compound  case  functional  remark  initial-state Zn 1s binding-energy shift (relative to its element's mean in the defect-free film) [eV]  initial-state Zn 1s binding-energy shift (relative to the same atom without the defect) [eV]
amorphous indium-zinc oxide (1:5 In:Zn)  Zn atom (neighbours O at 1.87, 1.89 and 1.89 Å; nearest metal Zn at 2.86 Å; 2.53 Å from the defect) at an O vacancy (charge +2; the missing O was bonded to 1 In and 3 Zn; nearest metals Zn at 2.4 Å, Zn at 2.5 Å, Zn at 2.7 Å, Zn at 3.1 Å and In at 3.1 Å)  r2SCAN meta-GGA  not checked against measurements; a learned potential made the glass; includes a lasting rearrangement of the glass; without the cell's charged background, about 0.2 eV higher per unit of positive charge; with the core hole its sign may differ  1.05  0.92
amorphous gallium-zinc oxide (1:2 Ga:Zn)  Zn atom (bonded to 4 O; to 5 O without the defect; 3.90 Å from the defect) at an O vacancy holding one H (charge +1; as H on metal; the missing O was bonded to 1 Ga and 3 Zn; nearest metals Ga at 1.8 Å, Zn at 2.0 Å, Zn at 2.3 Å, Zn at 3.1 Å and Ga at 3.4 Å)  r2SCAN meta-GGA  not checked against measurements; a learned potential made the glass; includes a lasting rearrangement of the glass; without the cell's charged background, about 0.2 eV higher per unit of positive charge; with the core hole its sign may differ  0.18  -0.01
amorphous indium-zinc oxide (1:3 In:Zn)  Zn atom (bonded to 4 O; 2.92 Å from the defect) at interstitial H (charge -1; as a hydroxyl; nearest metals Zn at 2.5 Å, Zn at 2.6 Å, Zn at 2.7 Å, Zn at 2.7 Å and In at 2.9 Å)  r2SCAN meta-GGA  not checked against measurements; a learned potential made the glass; it may ionize in a larger cell; metals trap two of the electrons, and in HSE06 such forms are almost never as stable as charge +1; includes a lasting rearrangement of the glass; without the cell's charged background, about 0.2 eV higher per unit of positive charge; with the core hole its sign may differ  -0.13  0.18
amorphous Ga-Zn oxide (Ga:Zn = 1:5)  Zn atom (bonded to 4 O; 3.82 Å from the defect) at interstitial H (charge -1; as a hydroxyl; nearest metals Zn at 2.3 Å, Zn at 2.5 Å, Zn at 2.8 Å, Zn at 3.0 Å and Zn at 3.4 Å)  r2SCAN meta-GGA  not checked against measurements; a learned potential made the glass; metals trap two of the electrons, and in HSE06 such forms are almost never as stable as charge +1; includes a lasting rearrangement of the glass; without the cell's charged background, about 0.2 eV higher per unit of positive charge; with the core hole its sign may differ  0.28  -0.01
amorphous gallium-zinc oxide (1:1 Ga:Zn)  Zn atom (neighbours O at 1.91, 1.94, 1.97 and 2.47 Å; nearest metal Ga at 2.80 Å; 2.73 Å from the defect) at an O vacancy (charge +2; the missing O was bonded to 2 Ga and 1 Zn; nearest metals Ga at 2.0 Å, Ga at 2.4 Å, Zn at 2.7 Å, Ga at 3.5 Å and Ga at 3.7 Å)  r2SCAN meta-GGA  not checked against measurements; a learned potential made the glass; without the cell's charged background, about 0.2 eV higher per unit of positive charge; with the core hole its sign may differ  0.78  0.83
amorphous indium-zinc oxide (1:2 In:Zn)  Zn atom (bonded to 5 O; 3.84 Å from the defect) at an O vacancy (charge 0; the missing O was bonded to 2 In and 2 Zn; nearest metals Zn at 1.7 Å, In at 2.1 Å, In at 2.1 Å, Zn at 2.7 Å and Zn at 3.3 Å)  r2SCAN meta-GGA  not checked against measurements; a learned potential made the glass; it may ionize in a larger cell; with the core hole its sign may differ  -0.26  -0.03